DFT results

ReCr2O6 in P42/mnm, (101) surface, 8.0 Å film / DFT-r2SCAN / ionisation energy: 4.6 eV
Ba3AuAg3, (100) film, about 11 Å thick (on the ordered crystal's own axes), with Zn for the outermost Ag / DFT-PBEsol / N(E) within ~0.2 eV of E<sub>F</sub>: 0.674 states/eV per atom
CsZnInP<sub>2</sub> in C2/m, no. 12, (100)-oriented surface, 13.3 Å film / DFT-HSE06 / ionisation energy: 3.9 eV
YPt<sub>2</sub>Ga in P6<sub>3</sub>/mmc, no. 194 / SevenNet-l3i5 (machine-learned potential) (remark: without LO-TO splitting) / highest phonon wavenumber at q = 0 (without LO–TO splitting): 162 cm⁻¹
GeS<sub>2</sub> in I-42d, no. 122, substitutional Na impurity at the Ge site, 1 in 10 / MS-B86bl / total spin moment m<sub>s</sub> of the cell: 0.999 Bohr magnetons / largest atomic spin magnetic moment: 0.323 Bohr magnetons
Y3CoTe in P21/m / DFT-r2SCAN / average volume per atom: 26 Å^3/atom
Ru<sub>5</sub>Rh in Cm, no. 8, (010)-oriented surface, 5.4 Å film / DFT-HSE06 / calculated VBM–CBM gap: 0.0 eV
Ir<sub>2</sub>Ni in I4/mmm, no. 139, (001)-oriented surface, 21.6 Å film / DFT-r2SCAN / mean distance to the closest neighbouring atom: 2.579 Å / film thickness measured between the outermost atomic centers: 19.62 Å / shortest interatomic distance: 2.540 Å